DFT results

SnSi$_{4}$C [Imm2, orthorhombic]
functional: DFT (LDA)
mean atomic volume: 18 A^3/atom

CsCl-type IrAl, at a pressure of 4 GPa
functional: revTPSS
mean atomic volume: 13 A^3/atom